Calculated properties

1. TlPbFeF6 [P3]: r2SCAN+U abs(m_spin) on Fe (SOC) 4.06 μ_B
2. Co4Ta2O9 [P-3c1]: r2SCAN+U abs(m_spin) on Co (SOC) 2.58 μ_B
3. CeIr2Si2 [I4/mmm]: r2SCAN abs(m_spin) on Ce (SOC) 0.71 μ_B
4. K2NpTaO6 [Fm-3m]: r2SCAN abs(m_spin) on Np (SOC) 1.68 μ_B
5. Fe(IO3)3 [P63]: r2SCAN abs(m_spin) on Fe (SOC) 3.92 μ_B
6. K2PbUCl8 [P2/m]: r2SCAN+U abs(m_spin) on U (SOC) 1.74 μ_B, net spin magnetisation including spin-orbit coupling 1.89 μB per formula unit
7. Sr2MnSnO6 [P4/mmm]: r2SCAN+U abs(m_spin) on Mn (SOC) 2.57 μ_B
8. Fr3PuF7 [Cm]: r2SCAN abs(m_spin) on Pu (SOC) 3.35 μ_B, net spin magnetisation including spin-orbit coupling 3.83 μB per formula unit
9. HfTi4Nb [P21/m]: r2SCAN abs(m_spin) on Ti (SOC) 0.85 μ_B, abs(m_spin) on Nb (SOC) 0.25 μ_B
10. CsUPuO6 [Imma]: r2SCAN+U abs(m_spin) on Pu (SOC) 2.57 μ_B, net spin magnetisation including spin-orbit coupling 2.84 μB per formula unit
11. Ac3Zn2CoO9 [P-3m1]: r2SCAN+U abs(m_spin) on Co (SOC) 1.13 μ_B
12. Na3MnSb2Se6 [C2/m]: r2SCAN abs(m_spin) on Mn (SOC) 4.39 μ_B, net spin magnetisation including spin-orbit coupling 4.41 μB per formula unit